First-principles data

AgPbSeF (space group P4/nmm), (001) biaxial strain, ε = +2% | DFT (PBEsol) (remark: doubtful: two programs disagree under PBEsol) | effective mass of electrons 0.32 m0
TiCuB (space group Cmcm) | DFT (PBEsol) | atomic volume 10.6 Å3/atom
Zr$_2$FeSi$_2$ (space group C2/m), ε_[001] = -1%, uniaxial | r2SCAN meta-GGA | atomic volume 15.9 Å3/atom
LaCuZnGe$_2$ (space group I-4m2) | optB88-vdW | atomic volume 19.2 Å3/atom
MgCdZn$_4$Te$_6$ (space group Cm) | MACE-MPA-0 (machine-learned potential) | lowest ω$_{opt}$(Γ) (< 0 if imaginary) 38.52 1/cm
Pt8Al (space group I4/mmm) | OFR2 | density of states within about 0.2 eV of the Fermi energy 0.891 states/eV per atom
Hf$_4$PtSe$_5$Te$_5$ (space group P3m1) | r²SCAN+rVV10 | density of states within about 0.4 eV of the Fermi energy 0.184 states/eV per atom
CoSnF$_6$ (space group I4/m), spin-restricted | HSE06 hybrid DFT | density of states within about 0.4 eV of the Fermi energy 0.190 states/eV per atom